Calculated properties

Crystal & Space group & Case & experiment & Method & Work function [eV] \\
\hline
trigonal Zr2TiC3 & P-3m1, trigonal & (10-11) surface, top layer C, then Ti & - & DFT (r2SCAN) & 4.79 \\
La6NiGa2 & P-62m & (10-10) surface, ending in half a plane of La2Ni over La & - & DFT (r2SCAN) & 2.99 \\
tetragonal YPd2Si2 & I4/mmm, tetragonal & (101) surface, top layer half a plane of Y, then Pd & - & DFT (r2SCAN) & 3.44 \\
tetragonal Mg9InBi2 & P4/mmm, tetragonal & (001) surface, top layer MgBi, then 2 Mg & - & DFT (r2SCAN) & 3.87 \\
orthorhombic Y2Rh3Ge5 & Ibam, orthorhombic & (110) surface, top layer half a plane of Rh, then Ge & - & DFT (r2SCAN) & 4.27 \\
tetragonal RhIn3 & P42/mnm, tetragonal & (001) surface, top layer In, then RhIn & - & DFT (r2SCAN) & 4.36 \\
Cr2N & P-31m & (10-10) surface, ending in Cr2N over Cr2N and Cr2N & Cr2N (P-31m): work function = 3.45 eV (film, ion-plasma coating, glow-discharge cleaned, contact potential difference) & DFT (r2SCAN) & 3.96 \\
LaPdIn2 & Cmcm & (001) surface, ending in In over In & - & DFT (r2SCAN) & 4.08 \\
tetragonal CaFe4Al8 & I4/mmm, tetragonal & (101) surface, top layer half a plane of Al, then Al and Fe2Al2 & - & DFT (r2SCAN) & 4.28 \\
monoclinic Sr3Ga3Al & C2/m, monoclinic & (001) surface, top layer SrGa, then SrGa and Sr & - & DFT (r2SCAN) & 2.75 \\
tetragonal V2O(PO4) & I41/amd, tetragonal & (101) surface, top layer O, then O and 3 V & - & DFT (r2SCAN) & 3.66 \\
Yb2MnS4 thiospinel & - & (110) surface, top layer YbS2, then YbMnS2 & - & DFT (r2SCAN) & 4.82 \\
monoclinic BaPt2InSn & P21/m, monoclinic & (100) surface, top layer Sn, then Pt & - & DFT (r2SCAN) & 3.62 \\
bcc elemental chromium & - & (100) surface, top layer Cr, then Cr & work function = 4.46 eV (single crystal, (100) face) & DFT (r2SCAN) & 3.73 \\
Sr2Rh4GaSb3 & P-4m2 & (101) surface, ending in 2 Sr over RhSb & - & DFT (r2SCAN) & 2.16 \\
L12 TiPd3 & - & (110) surface, top layer TiPd, then 2 Pd & - & DFT (r2SCAN) & 3.57 \\